| crystal | theory | remark | result |
|---|---|---|---|
| PbSe(100)/SnO(001) junction | r2SCAN+rVV10 with HSE06 band edges | - | hole barrier from PbSe into SnO 0.15 eV |
| Ge(111)/PbF₂(111) junction | r2SCAN+rVV10 with HSE06 band edges | - | hole barrier from Ge into PbF₂ 2.54 eV |
| Cmcm La3TaO7(001) on Pnma GdGaO3(001) | r2SCAN+rVV10 with HSE06 band edges | 4f levels left out | hole barrier from La₃TaO₇ into GdGaO₃ 0.64 eV; electron barrier from GdGaO₃ into La₃TaO₇ -0.26 eV |
| TiO₂(101) (P4₂/mnm)/InGaZnO₄(112̄0) junction | r2SCAN+rVV10 with HSE06 band edges | - | hole barrier from TiO₂ into InGaZnO₄ 0.62 eV; electron barrier from InGaZnO₄ into TiO₂ 1.00 eV |
| BaS₃(001)/SrZrN₂(101̄4) junction | r2SCAN+rVV10 with HSE06 band edges | - | hole barrier from BaS₃ into SrZrN₂ -1.15 eV; electron barrier from SrZrN₂ into BaS₃ 0.16 eV |
| Au₂O₃(010)/RbCaF₃(110) junction | r2SCAN+rVV10 with HSE06 band edges | - | hole barrier from Au₂O₃ into RbCaF₃ 3.22 eV; electron barrier from RbCaF₃ into Au₂O₃ -2.99 eV |
| SrWO₄(001)/AlGa₃N₄(010) [wurtzite (11-20)] junction | r2SCAN+rVV10 with HSE06 band edges | - | hole barrier from SrWO₄ into AlGa₃N₄ -1.87 eV; electron barrier from AlGa₃N₄ into SrWO₄ 0.34 eV |
| AlInAs₂(001) [zincblende (100)]/ZnSnP₂(100) junction, lattice match 3 | r2SCAN+rVV10 with dielectric-dependent hybrid r2SCAN band edges | not checked against measurements | hole barrier from AlInAs₂ into ZnSnP₂ 0.07 eV; electron barrier from ZnSnP₂ into AlInAs₂ -0.12 eV |
| Sr₃SiO(010)/ferroelectric orthorhombic ZrO₂(100) junction | r2SCAN+rVV10 with HSE06 band edges | - | hole barrier from Sr₃SiO into ZrO₂ 5.04 eV; electron barrier from ZrO₂ into Sr₃SiO 0.22 eV |
| Cu₃TaS₄(100)/ZnAl₂Se₄(001) junction | r2SCAN+rVV10 with HSE06 band edges | - | hole barrier from Cu₃TaS₄ into ZnAl₂Se₄ -0.57 eV; electron barrier from ZnAl₂Se₄ into Cu₃TaS₄ -0.96 eV |
| Ima2 Sr2In2O5(100) on F-43m AlAs(110) | r2SCAN+rVV10 with HSE06 band edges | - | hole barrier from Sr₂In₂O₅ into AlAs -1.39 eV; electron barrier from AlAs into Sr₂In₂O₅ -1.07 eV |
| InGaAs₂(112) [zincblende (110)]/BeTe(110) junction | r2SCAN+rVV10 with HSE06 band edges | not checked against measurements | hole barrier from InGaAs₂ into BeTe 0.43 eV; electron barrier from BeTe into InGaAs₂ -1.40 eV |
| ZnSe(100)/MgGeP₂(001) junction | r2SCAN+rVV10 with dielectric-dependent hybrid r2SCAN band edges | not checked against measurements | hole barrier from ZnSe into MgGeP₂ -0.02 eV; electron barrier from MgGeP₂ into ZnSe 0.46 eV |
| GdNbO₄(110)/LiRhO₂(0001) junction | r2SCAN+rVV10 with HSE06 band edges | 4f levels left out | hole barrier from GdNbO₄ into LiRhO₂ -1.79 eV; electron barrier from LiRhO₂ into GdNbO₄ 0.01 eV |
| P42/mnm SnO2(110) on Pnma SrGd2O4(001) | r2SCAN+rVV10 with HSE06 band edges | 4f levels left out | hole barrier from SnO₂ into SrGd₂O₄ -1.16 eV; electron barrier from SrGd₂O₄ into SnO₂ -3.40 eV |
| AgGaTe₂(110)/ZrSiO₄(110) junction | r2SCAN+rVV10 with HSE06 band edges | - | hole barrier from AgGaTe₂ into ZrSiO₄ 4.15 eV; electron barrier from ZrSiO₄ into AgGaTe₂ -1.28 eV |
| Pmc21 AlGaN2(010) [wurtzite (10-10)] on P212121 ZnO2H2(001) | r2SCAN+rVV10 with HSE06 band edges | - | hole barrier from AlGaN₂ into ZnO₂H₂ 0.47 eV; electron barrier from ZnO₂H₂ into AlGaN₂ -0.06 eV |
| I-42d ZnSnAs2(100) on P-4m2 AlInAs2(001) [zincblende (100)], fit 3 | r2SCAN+rVV10 | not checked against measurements | hole barrier from ZnSnAs₂ into AlInAs₂ 0.37 eV; electron barrier from AlInAs₂ into ZnSnAs₂ -0.48 eV |
| Ag₂SiS₃(101̄)/Al₅C₃N(0001) junction | r2SCAN+rVV10 with HSE06 band edges | - | hole barrier from Ag₂SiS₃ into Al₅C₃N -1.48 eV; electron barrier from Al₅C₃N into Ag₂SiS₃ -1.27 eV |
| cubic ZnS(110)/Cu₃VSe₄(110) junction | r2SCAN+rVV10 with HSE06 band edges | - | hole barrier from ZnS into Cu₃VSe₄ -1.42 eV; electron barrier from Cu₃VSe₄ into ZnS 0.29 eV |
| InGaAs₂(112) [zincblende (110)]/TiS₂(0001) junction | r2SCAN+rVV10 with HSE06 band edges | - | hole barrier from InGaAs₂ into TiS₂ -0.21 eV; electron barrier from TiS₂ into InGaAs₂ -0.26 eV |
| AlAs(110)/ScAlN₂(110) [wurtzite (10-10)] junction | r2SCAN+rVV10 with HSE06 band edges | - | hole barrier from AlAs into ScAlN₂ 1.48 eV; electron barrier from ScAlN₂ into AlAs -0.75 eV |
| CdSnP₂(101)/ZnGeAs₂(101) junction, lattice match 3 | HSE06 hybrid DFT | not checked against measurements | hole barrier from CdSnP₂ into ZnGeAs₂ -0.40 eV; electron barrier from ZnGeAs₂ into CdSnP₂ -0.24 eV |
| R-3 CaPtF6(01-12) on I-42d AgAlTe2(101) | r2SCAN+rVV10 with HSE06 band edges | - | hole barrier from CaPtF₆ into AgAlTe₂ -3.07 eV; electron barrier from AgAlTe₂ into CaPtF₆ -0.39 eV |